Calculated properties

| formula | space group | system | method | result |
|---|---|---|---|---|
| BN | F-43m | Ag_{i} | DD-RSH-CAM | nearest-neighbor Ag-N distance (charge state +3) 1.86 Å; nearest-neighbor Ag-N distance (charge state +2) 1.83 Å |
| ordered Sc0.125Al0.875N | Cm | Ag_{i}, ordered phase of the alloy | r²SCAN | nearest-neighbor Ag-N distance (charge state +3) 1.98 Å; nearest-neighbor Ag-N distance (charge state +2) 1.99 Å; nearest-neighbor Ag-N distance (charge state +1) 2.04 Å; nearest-neighbor Ag-N distance (charge state -1) 2.13 Å |